When Si replacing As (SiAs) (site 4 of 5) in GaAl6P2As5 [Imm2] (1 in 10) is calculated with SG4, the theoretical widest gap near the Fermi level is 0.927 eV and the theoretical gap between filled and empty levels is 0.000 eV.